Task: estimate the r2SCAN+rVV10 result for RuIrTaSe<sub>6</sub> (P1).
Answer: average volume per atom 22 Å^3/atom

Q: What does DFT-r2SCAN give for platinic oxide (Pnma) (NM calculation)?
A: The calculated direct gap E<sub>g</sub>^dir is 1.23 eV.